DFT results

Calculations on a Ga atom (bonded to 4 O; 3.01 Å from the defect) at interstitial H (charge -1; as a hydroxyl; nearest metals Zn at 2.5 Å, Ga at 2.6 Å, In at 2.7 Å, Zn at 2.8 Å and Ga at 3.0 Å) in a-InGaZnO$_{4}$ (low density, 5.53 g/cc) with DFT-r2SCAN (remark: such values missed their lab check; a learned potential made the glass; the structure isn't a minimum in HSE06; metals trap two of the electrons, and in HSE06 such forms are almost never as stable as charge +1; includes a lasting rearrangement of the glass; the sign means little, as η is near 1) yield a quadrupole coupling C_Q of ⁷¹Ga of -15.8 MHz and a field-gradient asymmetry η of 0.99.